With HSE06 (partly with r2SCAN force constants) + T-matrix and Boltzmann transport, we obtain for a copper-for-indium substitution (Cu_In) in cubic In2O3 (In site with S6 symmetry, charge state +2, free-carrier scattering neglected, defect concentration 1 × 10²⁰ cm⁻³) (remark: the same calculation in r2SCAN missed its lab check on dopants that give free carriers; the defect's scattering is probably a little low) a lattice thermal conductivity at 300 K (with only the defect's force-constant change) of 11.7 W/(m K). Calculations on an S atom (bonded to H and C, and to Mo of the surface) of intact adsorbed PhSH on Mo(110) with one threefold-site O atom per two top-layer Mo atoms (2×1 periodicity) (at a coverage of 0.89/nm²) with r2SCAN on r2SCAN+rVV10 geometries yield a Bader charge of S (ground state) of 0.00 e, a Bader charge of S (with the core hole, counting its charge) of -0.14 e and an adsorbate's gain of Bader electrons with the core hole (which overstates the charge transfer) of 0.56. With rev-vdW-DF2//r2SCAN+rVV10, we obtain for CH4 adsorbed on 4H-SiC(0001), with one H on each top Si atom (coverage 1.02 per nm², intact) (remark: not checked against measurements) an adsorption energy (negative if bound) of -0.09 eV. With r2SCAN, we obtain for N on O's site next to a vacancy of O in HfZrO4 (Pc) (polar orthorhombic phase, Hf and Zr in alternate (001) planes, charge +1, on the O site with 2 Hf at 2.04 to 2.13 Å and 1 Zr at 2.17 Å and the O site with 2 Hf at 2.13 to 2.25 Å and 2 Zr at 2.13 to 2.26 Å, atom: Zr with 5 O at 2.06 to 2.17 Å and 1 N at 2.13 Å, 2.1 Å from the defect) a Bader charge of Zr (ground state) of 2.58 e and a change in the Bader charge of Zr (from the perfect crystal) of -0.09 e. Calculations on an AbbA AcB-stacked antiparallel heterobilayer of PtSe2 on GaSe (stacking sequence read from the bottom up, capital letters denote anions, lattice-matched by strain) with HSE06-D3(BJ) on r2SCAN+rVV10 geometries (remark: not checked against measurements) yield an electrostatic potential step (vacuum above minus below) of -55.6 mV. Calculations on (cyclopentadienyl)tris(dimethylamido)hafnium adsorbed on a full inhibitor layer of hexafluoroacetylacetone (enol) (bound by Hhfac → C5HO2F6* + ½ H2; 2.0 per nm²), less one molecule per cell, on clean (110) surface of tungsten (supercell area of 1.48 nm²) with transition-state theory on rev-vdW-DF2//r2SCAN+rVV10 (remark: not checked against measurements; with estimated vibrations) yield a Arrhenius activation energy of molecular desorption (250 °C) of 2.41 eV, a log10 of the rate constant of molecular desorption in s⁻¹ (150 °C) of -4.7, a log10 of the rate constant of molecular desorption in s⁻¹ (250 °C) of 0.8 and a log10 of the rate constant of molecular desorption in s⁻¹ (350 °C) of 4.5. Calculations on the gas-phase dissociative electron attachment e⁻ + GeMe(NMe2) → Ge(NMe2) + CH3⁻ with ωB97M-V//ωB97X-D3(BJ) (remark: not checked against measurements) yield a thermochemical threshold energy at 0 K of 2.67 eV. Calculations on an N atom (bonded to 3 Si at 1.70 to 1.74 Å; 1.1 Å into the amorphous SiO2 from the interface) in a stack of SiO2/Si3N4 stack with HSE06 ΔSCF (remark: atoms' shifts narrowly missed their lab check; one small model of the interface; includes this model's interface dipole) yield a core-level N 1s binding-energy shift (relative to the mean line inside the amorphous Si3N4) of 0.28 eV.